DFT results

## BaGe2 (P-3m1)
DFT-LDA results
density of electronic states g(E) within roughly 0.2 eV on either side of the Fermi level: 0.107 states/eV per atom

## molybdenum monocarbide (Cmcm, No. 63), at 4 GPa
r2SCAN meta-GGA results
density of electronic states g(E) within roughly 0.2 eV on either side of the Fermi level: 0.468 states/eV per atom
avg. Fermi velocity v_F: 6.150 10⁵ m/s

## PdPt5Fe2 (I4/mmm)
HSE06 hybrid DFT results
remark: not the ground state
density of electronic states g(E) within roughly 0.2 eV on either side of the Fermi level: 0.392 states/eV per atom
degree of spin polarisation around E_F: -25.23 %
maximum site-projected spin moment: 3.845 μ_B

## L12 AlPt3, -2.25% uniaxial strain along [111]
DFT-LDA results
density of electronic states g(E) within roughly 0.2 eV on either side of the Fermi level: 0.635 states/eV per atom
avg. Fermi velocity v_F: 3.977 10⁵ m/s
strain energy per atom: 7.806 meV per atom
σ (uniaxial, tension positive): -7.962 GPa

## Ge2SiC (Pmm2)
HSE06 hybrid DFT results
density of electronic states g(E) within roughly 0.2 eV on either side of the Fermi level: 0.192 states/eV per atom
avg. Fermi velocity v_F: 9.883 10⁵ m/s

## vanadium digermanide (I4/mmm, No. 139)
DFT-LDA results
density of electronic states g(E) within roughly 0.2 eV on either side of the Fermi level: 0.417 states/eV per atom
avg. Fermi velocity v_F: 4.896 10⁵ m/s

## GaAg3 (P-6m2, No. 187)
rSCAN results
density of electronic states g(E) within roughly 0.2 eV on either side of the Fermi level: 0.245 states/eV per atom
avg. Fermi velocity v_F: 10.70 10⁵ m/s

## Ca2Sb (P4/nmm, No. 129)
optB88-vdW results
density of electronic states g(E) within roughly 0.2 eV on either side of the Fermi level: 1.115 states/eV per atom

## Hf3S4Te2 (C2/m, No. 12), -1% biaxial strain in the (100) plane
HSE06+D3(BJ) results
density of electronic states g(E) within roughly 0.2 eV on either side of the Fermi level: 0.084 states/eV per atom
strain energy per atom: 1.267 meV per atom
⟨σ_∥⟩ (tension positive): -0.798 GPa

## rock-salt ZrC (Fm-3m), -1.5% biaxial strain in the (110) plane
DFT (PBEsol) results
density of electronic states g(E) within roughly 0.2 eV on either side of the Fermi level: 0.150 states/eV per atom
avg. Fermi velocity v_F: 5.428 10⁵ m/s
strain energy per atom: 9.418 meV per atom
⟨σ_∥⟩ (tension positive): -8.117 GPa

## TiTaCu (P4/nmm), at 9 GPa
vdW-DF-cx results
density of electronic states g(E) within roughly 0.2 eV on either side of the Fermi level: 0.862 states/eV per atom

## titanium(IV) selenide (P63mc, No. 186)
r2SCAN meta-GGA results
density of electronic states g(E) within roughly 0.2 eV on either side of the Fermi level: 0.263 states/eV per atom